First-principles data

Ga8P8H3Cl3 (C2/m, monoclinic); HSE; theoretical smallest direct gap: 2.50 eV; bandgap calculated with spin–orbit coupling (SOC): 2.34 eV
CsPd2As2 (cesium palladium arsenide) (Pnma, orthorhombic), (100)-oriented surface; r²SCAN; surface energy γ: 0.26 J/m^2